Simulation summary

MoTi (Cmmm), +1.12% shear strain between [100] and [010] by PET-OMAD-S (machine-learned potential) => frequency of the lowest Γ-point optical mode (negative values denote imaginary frequencies) 177.0 cm⁻¹
MoSSe (P-6m2) by r2SCAN+rVV10 => frequency of the lowest Γ-point optical mode (negative values denote imaginary frequencies) 28.45 cm⁻¹
cubic LaAlO3 (Pm-3m), -4.5% uniaxial strain along [111] by SevenNet-l3i5 (machine-learned potential) => frequency of the lowest Γ-point optical mode (negative values denote imaginary frequencies) 117.5 cm⁻¹
AlBN2 (P3m1) by LDA => frequency of the lowest Γ-point optical mode (negative values denote imaginary frequencies) 306.3 cm⁻¹, average high-frequency dielectric constant 4.841
C15 ScAl2 (Fd-3m) by PBEsol => frequency of the lowest Γ-point optical mode (negative values denote imaginary frequencies) 159.6 cm⁻¹
GaIn2SbAs2 (P3m1) by PET-OMAD-S (machine-learned potential) => frequency of the lowest Γ-point optical mode (negative values denote imaginary frequencies) 36.35 cm⁻¹
ordered Cd0.5Hg0.5S (P3m1) by PBE+D3(BJ) => frequency of the lowest Γ-point optical mode (negative values denote imaginary frequencies) 26.78 cm⁻¹
PdTe2 (Pa-3) by LDA => frequency of the lowest Γ-point optical mode (negative values denote imaginary frequencies) 62.18 cm⁻¹
IrCuAl2 (P4/mmm), at 8 GPa by PBEsol => frequency of the lowest Γ-point optical mode (negative values denote imaginary frequencies) 135.0 cm⁻¹
Al2CuNi2 (I4/mmm) by PBEsol => frequency of the lowest Γ-point optical mode (negative values denote imaginary frequencies) 145.0 cm⁻¹
AgCuNiPd (Cm) by SevenNet-l3i5 (machine-learned potential) => frequency of the lowest Γ-point optical mode (negative values denote imaginary frequencies) 91.10 cm⁻¹
CdZnO2 (P3m1), +1.5% biaxial strain in the (0001) plane by PBE => frequency of the lowest Γ-point optical mode (negative values denote imaginary frequencies) 70.09 cm⁻¹